RPBE//rev-vdW-DF2 predicts that the reaction Al(CH3)2F* → Al(CH3)2* + F* on Mo(111) has an activation barrier relative to the adsorbed reactant of 0.65 eV and an apparent activation energy relative to the gas-phase reactant of -1.33 eV.

RPBE//rev-vdW-DF2 predicts that the reaction TaCp(CO)4* + H* → Ta(CO)4* + CpH* on Si-terminated TaSi2(10-12) (remark: the surface itself rearranges; a lower path, on which other bonds change too, may exist; DFT didn't follow the whole path) has a reaction barrier referenced to the separately adsorbed reactants of 1.36 eV.

optB88-vdW//rev-vdW-DF2 predicts that the reaction Al(CH3)3F* + RuF4* → Al(CH3)2F* + Ru(CH3)F4* on Ru(0001) (remark: the same calculation in rev-vdW-DF2 missed its lab check; a bond is so stretched that an adsorbate may be little more than its pieces; a pose with a barely broken bond is lower; the path may not begin at the reactant's pose; only an estimate, as no saddle converged; a reactant or product has no intact minimum; further bonds break past the saddle) has a reaction barrier referenced to the separately adsorbed reactants of 1.29 eV.

transition-state theory on optB88-vdW//r2SCAN+rVV10 (no better than guessing on published processes) gives the initial uptake of HfI4 after the inhibitor (dimethylamino)trimethylsilane (100 Pa; a full layer wherever it stays) on bare Ru(0001) versus amorphous HfO2 with 6.7 OH per nm² (precursor at 10 Pa) (remark: r2SCAN+rVV10 missed its lab check on sticking probabilities; first steps on ideal surfaces, not a film's selectivity; one patch of a glass that a learned potential made; this approach missed its lab check on selectivity; uptake on HfO2 is rough; uptake on Ru(0001) is rough) an orders of magnitude by which uptake on Ru(0001) is faster than on HfO<sub>2</sub> at 150 °C of 4.5 and an orders of magnitude by which uptake on Ru(0001) is faster than on HfO<sub>2</sub> at 250 °C of 4.0.